Q: What does r²SCAN+SOC give for Pt7Ag5 [C2/m]?
A: The density of states within about 0.4 eV of the Fermi level is 0.598 states/eV per atom.

Q: What does DFT (PBEsol) give for a neutral Li interstitial in CsCrVCl6 [P312] (27-atom cell)?
A: The net spin moment of the cell is 19 μB and the largest spin moment on one atom is 3.212 μB.